[r2SCAN+rVV10] H-free amorphous silicon oxycarbide with 9 at.% C (Si42C10O64 model), reaction Si-C + HCl → Si-Cl + H-C of one molecule with one Si-C bond, at a representative 1.89 Å Si–C bond, with the attacked Si coordinated by 2 O and 2 C, and the leaving C by 4 Si at 84°, 103° and 112° to that bond (remark: the glass is a bond-switching model): zero-point correction to the energy of the molecule beside the bond before it reacts (relative to the free gas and the empty glass) = 0.09 eV
[r2SCAN+rVV10] ZnSnO3 in the amorphous state, reaction Zn-O + NH3 → Zn-NH2 + H-O of one molecule with one Zn-O bond, one typical site: 2.09 Å bond, attacked Zn with 4 O neighbors, leaving O with 2 Sn and 1 Zn neighbors, angles to the bond 95° and 140° (remark: a learned potential made the glass; other bonds change too): zero-point correction to the energy of the molecule beside the bond before it reacts (relative to the free gas and the empty glass) = 0.18 eV, zero-point correction to the transition-state energy (relative to the free gas and the empty glass) = 0.02 eV, zero-point correction to the reaction energy (from the free gas and the empty glass) = 0.14 eV
[r2SCAN+rVV10] amorphous MgSiO3, reaction Si-O + H2 → Si-H + H-O of one molecule with one Si-O bond, at one 1.68 Å bond picked as typical, with the attacked Si bonded to 4 O, and the leaving O to 2 Si and 1 Mg at angles of 90° and 154° to the bond (remark: a learned potential made the glass): zero-point correction to the energy of the molecule beside the bond before it reacts (relative to the free gas and the empty glass) = 0.11 eV, zero-point correction to the transition-state energy (relative to the free gas and the empty glass) = 0.16 eV
[r2SCAN+rVV10] GeS2 in the amorphous state, reaction S-S + H2O → S-OH + H-S of one molecule with one S-S bond, at one 2.05 Å bond picked for a low product, with the attacked S bonded to 2 S, and the leaving S to 1 S and 1 Ge at an angle of 98° to the bond (remark: a learned potential made the glass): zero-point correction to the energy of the molecule beside the bond before it reacts (relative to the free gas and the empty glass) = 0.05 eV, zero-point correction to the transition-state energy (relative to the free gas and the empty glass) = 0.00 eV, zero-point correction to the reaction energy (from the free gas and the empty glass) = 0.01 eV
[r2SCAN+rVV10] As2Se3 in the amorphous state, reaction As-Se + HF → As-F + H-Se of one molecule with one As-Se bond, for one 2.49 Å As–Se bond chosen for its low-energy transition state, attacked As coordinated by 3 Se, leaving Se by 2 As, As–Se–As angle 90° (remark: a learned potential made the glass): zero-point correction to the energy of the molecule beside the bond before it reacts (relative to the free gas and the empty glass) = 0.05 eV, zero-point correction to the transition-state energy (relative to the free gas and the empty glass) = -0.06 eV, zero-point correction to the reaction energy (from the free gas and the empty glass) = -0.01 eV
[r2SCAN+rVV10] GeO2 in the amorphous state, reaction Ge-O + HCl → Ge-Cl + H-O of one molecule with one Ge-O bond, for one 1.75 Å Ge–O bond chosen for its low-energy transition state, attacked Ge coordinated by 4 O, leaving O by 2 Ge, Ge–O–Ge angle 128° (remark: a learned potential made the glass): zero-point correction to the energy of the molecule beside the bond before it reacts (relative to the free gas and the empty glass) = 0.05 eV, zero-point correction to the reaction energy (from the free gas and the empty glass) = 0.12 eV
[r2SCAN+rVV10] hydrogenated amorphous silicon, with 10% H (modelled as H12Si108), reaction Si-H + HCl → Si-Cl + H2 of one molecule with one Si-H bond, at one 1.49 Å bond picked for a low transition state, with the attacked Si bonded to H at 1.49, Si at 2.34, Si at 2.36 and Si at 2.37 Å, and the leaving H to 1 Si (remark: a learned potential made the glass; some cells of the glass have a lower form): zero-point correction to the energy of the molecule beside the bond before it reacts (relative to the free gas and the empty glass) = 0.03 eV, zero-point correction to the reaction energy (from the free gas and the empty glass, with the by-product removed to the gas) = -0.08 eV
[r2SCAN+rVV10] phosphosilicate glass with one P to eight Si (modelled as Si32P4O74), reaction Si-O + H2S → Si-SH + H-O of one molecule with one Si-O bond, at one 1.63 Å bond picked for a low product, with the attacked Si bonded to 4 O, and the leaving O to 2 Si at an angle of 137° to the bond (remark: the glass is a bond-switching model): zero-point correction to the energy of the molecule beside the bond before it reacts (relative to the free gas and the empty glass) = 0.03 eV, zero-point correction to the transition-state energy (relative to the free gas and the empty glass) = 0.03 eV, zero-point correction to the reaction energy (from the free gas and the empty glass) = 0.13 eV
[r2SCAN+rVV10] Y2Si2O7 in the amorphous state, reaction Si-O + HF → Si-F + H-O of one molecule with one Si-O bond, attack on Si bonded to 4 O, cleaving one typical 1.64 Å bond to O that bridges 2 Si at 134° (remark: a learned potential made the glass; other bonds change too): zero-point correction to the energy of the molecule beside the bond before it reacts (relative to the free gas and the empty glass) = 0.06 eV
[r2SCAN+rVV10] BPSG (Si28B6P4O75 model, Si:B:P = 14:3:2), reaction Si-O + H2S → Si-SH + H-O of one molecule with one Si-O bond, attack on Si bonded to 4 O, cleaving one typical 1.62 Å bond to O that bridges 2 Si at 136° (remark: the glass is a bond-switching model): zero-point correction to the energy of the molecule beside the bond before it reacts (relative to the free gas and the empty glass) = 0.10 eV, zero-point correction to the transition-state energy (relative to the free gas and the empty glass) = 0.01 eV, zero-point correction to the reaction energy (from the free gas and the empty glass) = 0.15 eV
[r2SCAN+rVV10] Nb2O5 in the amorphous state, reaction Nb-O + CH3OH → Nb-OCH3 + H-O of one molecule with one Nb-O bond, single site chosen for a low-energy product: bond length 1.8 Å, Nb under attack with 5 O neighbors, departing O with 2 Nb neighbors and a bond angle of 142° (remark: a learned potential made the glass; other bonds change too): zero-point correction to the energy of the molecule beside the bond before it reacts (relative to the free gas and the empty glass) = 0.08 eV
[r2SCAN+rVV10] amorphous porous organosilicate (SiCOH) with a 2:3 molar ratio of methyl groups to silicon (Si27C18O45H54 structural model), reaction Si-CH3 + CH3OH → Si-OCH3 + CH4 of one molecule with one Si-CH3 bond, scission of one 1.85 Å bond chosen for its low-energy product, with 3 O and 1 C around the attacked silicon and 3 H and 1 Si around the leaving carbon, whose other bonds lie 111°, 111° and 112° from it (remark: the glass is a bond-switching model): zero-point correction to the energy of the molecule beside the bond before it reacts (relative to the free gas and the empty glass) = 0.04 eV, zero-point correction to the transition-state energy (relative to the free gas and the empty glass) = -0.06 eV, zero-point correction to the reaction energy (from the free gas and the empty glass, with the by-product removed to the gas) = -0.02 eV